MgV₂Ga₄ [I4/mmm], Ta_V center, 1 of 8 replaced / PET-OMat-S (machine-learned potential) / substitutional energy: 0.3 eV
chalcopyrite AgGaSe2 [I-42d], Al substituting for Ga, 1 in 10 / SevenNet-0+D3(BJ) (machine-learned potential) / substitutional energy: -0.6 eV
MnPd₁₂Au₃ [P4/mmm], Cu_Pd center (site 5 of 5), 1 of 24 replaced / DFT (PBEsol) / substitutional energy: -0.2 eV
Ti₂B₃ [C2/c], C_B center (site 3 of 3), 1 of 30 replaced / DFT (PBEsol) / substitutional energy: 0.4 eV
Ba3ZrRu2O9 [P63/mmc], W substituting for Ru, 1 in 4 / revTPSS (remark: doubtful: it includes the strain energy of another functional's geometry) / substitutional energy: -3.9 eV
Y₃RhSi₃ [P1̄], Bi_Si center (next to 1 Rh, 1 Si and 7 Y), 1 of 12 replaced / DFT (PBEsol) / substitutional energy: 0.7 eV
LaRu₂Ga₂B [P4/mmm], Cd_Ga center, 1 of 8 replaced / MACE-MPA-0 (machine-learned potential) / substitutional energy: 1.4 eV
SrTa₄O₁₁ [P6₃22], Nb_Ta center (site 2 of 2), 1 of 8 replaced / BLYP (remark: doubtful: it includes the strain energy of another functional's geometry) / substitutional energy: 0.8 eV
SrAgP [P6₃/mmc], Cs_Sr center, 1 of 18 replaced / HSE06 hybrid DFT (remark: doubtful) / substitutional energy: 2.6 eV
tellurantimony (Sb₂Te₃), Be_Sb center, 1 of 14 replaced / rVV10 / substitutional energy: 0.7 eV
Sr₂Pd₄Zn₅ [Fmmm], Cd_Zn center (site 3 of 3), 1 of 15 replaced / DFT (PBEsol) / substitutional energy: 0.4 eV
ZrTiSeTe3 [Pm], In substituting for Ti, 1 in 4 / r2SCAN meta-GGA (remark: doubtful: it includes the strain energy of another functional's geometry) / substitutional energy: 2.2 eV
In₃AlP₂Sb₂ [Cmm2], As_Sb center, 1 of 8 replaced / DFT-LDA (remark: doubtful: it includes the strain energy of another functional's geometry) / substitutional energy: -0.4 eV
K₂TlInO₄ [P2/m], Sn_In center, 1 of 4 replaced / HSE06 hybrid DFT / substitutional energy: 0.4 eV
Ta₃B₂ [P4/mbm], Ni_Ta center (6-fold site), 1 of 18 replaced / HSE06 hybrid DFT / substitutional energy: 3.4 eV
Sr₂CaLaIr [P4/mmm], Ni_Ir center, 1 of 6 replaced / DFT (PBEsol) / substitutional energy: 0.8 eV
triclinic CuWO₄, Rh_Cu center, 1 of 4 replaced / r2SCAN meta-GGA (remark: not the ground state; doubtful) / substitutional energy: 0.2 eV
Mg₂Mo₃O₈ [P6₃mc], Te_Mg center (4-fold site), 1 of 4 replaced / r2SCAN+rVV10 (remark: doubtful: it includes the strain energy of another functional's geometry) / substitutional energy: 8.4 eV
Ba₄PtO₆ [R3̄c], Rh_Pt center, 1 of 4 replaced / r2SCAN meta-GGA / substitutional energy: -0.1 eV
Sc5Ga3 [C2/m], In substituting for Ga (site 2 of 2), 1 in 12 / PET-OMat-S (machine-learned potential) / substitutional energy: 0.5 eV
CaCoSi [P4/nmm], Mn_Co center, 1 of 8 replaced / r2SCAN meta-GGA / substitutional energy: 0.9 eV
TiAl3-type Pd3In [I4/mmm], Ti substituting for Pd (site 2 of 2), 1 in 24 / r2SCAN+SOC (remark: doubtful: it includes the strain energy of another functional's geometry) / substitutional energy: -0.5 eV
Cu2CrS4, Fe substituting for Cu in a sheet, 1 in 8 / r2SCAN meta-GGA (remark: doubtful) / substitutional energy: -0.9 eV
ZnTe [P6₄22], Mg_Zn center, 1 of 12 replaced / DFT-LDA (remark: doubtful: it includes the strain energy of another functional's geometry) / substitutional energy: -0.8 eV
PbO [P6₃mc], Bi_Pb center (site 2 of 2), 1 of 16 replaced / MACE-MPA-0 (machine-learned potential) (remark: doubtful: it includes the strain energy of another functional's geometry) / substitutional energy: 0.3 eV
HfZr3TiN5 [I4mm], S substituting for N (next to 4 Hf and 2 Zr), 1 in 25 / DFT-LDA (remark: doubtful: it includes the strain energy of another functional's geometry) / substitutional energy: 3.1 eV
Sr₂Ru₂As₂N [C2/m], Ge_As center, 1 of 8 replaced / rev-vdW-DF2 (remark: doubtful: it includes the strain energy of another functional's geometry) / substitutional energy: 0.4 eV
HfNbNiGe2 [C2/m], W substituting for Hf, 1 in 6 / DFT (PBEsol) / substitutional energy: 2.4 eV
Nb₄O₅ [P4₂/nmc], La_Nb center, 1 of 16 replaced / DFT (PBEsol) / substitutional energy: 0.3 eV
Al₂BP₂As [I4̄m2], Ge_P center, 1 of 18 replaced / r2SCAN+SOC / substitutional energy: 1.8 eV
Sc₃In₃Al₂N₈ [P3m1], Zn_Al center (site 2 of 2), 1 of 4 replaced / PET-OMat-S (machine-learned potential) / substitutional energy: 3.8 eV
ScZr₄In [C2/m], Nb_Sc center, 1 of 6 replaced / HSE06 hybrid DFT / substitutional energy: 0.9 eV